DFT results

[DFT (r2SCAN)] PbUO4 (#57): G = 34 GPa, Young modulus = 90 GPa
[DFT (r2SCAN)] L12 Mn3Ge (#221): G = 68 GPa, Young modulus = 160 GPa
[DFT (r2SCAN)] Zr3O (#182): G = 62 GPa, Young modulus = 162 GPa
[DFT (r2SCAN)] La2W2N5H (#38): G = 112 GPa, Young modulus = 286 GPa
[DFT (r2SCAN)] MnCo2In2 (#71): G = 46 GPa, Young modulus = 120 GPa
[DFT (r2SCAN)] CaGeN2 (I-42d): G = 55 GPa, Young modulus = 144 GPa
[DFT (r2SCAN)] Y4N3S (#166): G = 101 GPa, Young modulus = 246 GPa
[DFT (r2SCAN)] Zr3Mn4Si4 (#71): G = 98 GPa, Young modulus = 234 GPa
[r2SCAN+U] cryolite-type Na3CuF6: G = 28 GPa, Young modulus = 72 GPa
[DFT (r2SCAN)] La4Cu3Sb8 (#121): G = 33 GPa, Young modulus = 85 GPa
[r2SCAN+rVV10] La4As3S (#65): G = 45 GPa, Young modulus = 113 GPa
[DFT (r2SCAN)] Ni6GeSb (#187): G = 71 GPa, Young modulus = 191 GPa